Calculated properties

compound  space group  system  functional  remark  result
gaseous GeCl3(NEt2)⁻  -  doublet, anion of: trichloro(diethylamino)germane  ωB97X-D3(BJ)  -  Hirshfeld charge on the Ge atom 0.29 e; least positive Hirshfeld charge on one Cl atom -0.34 e; most positive Hirshfeld charge on one Cl atom -0.29 e; Hirshfeld charge on the diethylamido ligand -0.33 e; Hirshfeld spin population on the Ge atom 0.44; lowest Hirshfeld spin population on one Cl atom 0.09
otherwise H-covered Si(110)  -  reaction NH3(g) → NH2* + H* (dissociative adsorption) at two bonded surface atoms (bare Si and bare Si), 1.25 nm² cell  HSE06-D3(BJ)//r2SCAN+rVV10  not checked against measurements  adsorption energy before reaction (negative if bound) -1.59 eV; reaction energy (from the separated reactants to the product) -2.40 eV
the aqueous cleavage of the Si-Si bond of SiH2(OH)-Si(SiH3)3 (a cluster model of silicon) by HF  -  3 further explicit waters, etchant at 1 mol/L, associative path  ωB97M-V/C-PCM//B3LYP-D4  this method missed its lab check; in ωB97M-V/SMD it lies below a neighboring minimum, so is no barrier from that side; the vibrations don't confirm a saddle  Gibbs energy of the second transition state relative to the separated reactants (Si-Si breaks, 25 °C) 61.8 kJ/mol
rutile TiO2 with 2 Ti replaced by Zn and 2 oxygen vacancies in a supercell of 8 formula units  -  most stable of the configurations tested, unstressed, P1 space group  PBEsol  not checked against measurements; the rutile cell is probably only metastable  lowest zone-center optical phonon (22-atom cell, no LO-TO splitting) 75 cm-1; highest zone-center optical phonon (22-atom cell, no LO-TO splitting) 854 cm-1
amorphous SiO2 with 4.1 OH/nm²  -  tetrakis(dimethylamido)titanium adsorbed on a full inhibitor layer of bis(dimethylamino)dimethylsilane (bound by SiMe2(NMe2)2 + H* → SiC4H12N* + C2H7N; 2.1 per nm²), simulation cell cross-section 1.45 nm²  transition-state theory on r2SCAN+rVV10  not checked against measurements; one patch of a glass that a learned potential made; the slab has a lower form; with estimated vibrations  log10 of the rate constant of molecular desorption in s⁻¹ (150 °C) 11.7
cubic vanadium metal (V)  Im-3m  shear displacement of 1/2[1-11] across the (110) slip plane, 2% biaxial compressive strain in the plane  r2SCAN  -  slip vector length 2.532 Å
cubic gallium(III) phosphide (GaP)  F-43m  hexagonal stacking inclusion, four layers thick, on (111), for the pair of bounding faces  r2SCAN  -  expansion normal to the fault 0.068 Å; step in an electron's potential energy across the fault (going towards the cation face) -0.016 eV
atomic F adsorbed on fluorinated β-Ga2O3(010), with 2.9 terminal F and 8.7 bridging F per nm²  -  coverage of 0.73 × 10¹⁴ cm⁻²  rev-vdW-DF2//r2SCAN+rVV10  not checked against measurements; the surface is metastable, as it has a lower form; a bond of the surface opens  adsorption energy (negative if bound) -1.69 eV; adsorption energy (against half a free F2 molecule) -0.51 eV